{"compound": "MoH2Cp2 adsorbed on Mo(110) precovered with 11.4 H per nm²", "system": "surface cell area 1.75 nm²", "method": "rev-vdW-DF2", "remark": "an adsorbed state may be short-lived", "minimum Mo-Mo bond length between adsorbate and surface [Å]": 2.60, "minimum bond length from adsorbed-species carbon to surface molybdenum [Å]": 2.16, "minimum bond length from adsorbed-species hydrogen to surface molybdenum [Å]": 1.92, "longest Mo–C bond in the adsorbed species [Å]": 2.52, "maximum C-C bond length within the adsorbate [Å]": 1.51, "longest Mo–H bond in the adsorbed species [Å]": 1.85}
{"compound": "Mo(NH3)Cl adsorbed on the Mo/N-terminated (001) surface of β-Mo2N", "method": "rev-vdW-DF2", "minimum Mo-Mo bond length between adsorbate and surface [Å]": 2.48, "minimum bond length from adsorbed-species chlorine to surface molybdenum [Å]": 2.52, "molybdenum–chlorine bond length in the adsorbate [Å]": 2.51, "molybdenum–nitrogen bond length in the adsorbate [Å]": 2.25, "nitrogen–hydrogen bond length in the adsorbate [Å]": 1.02}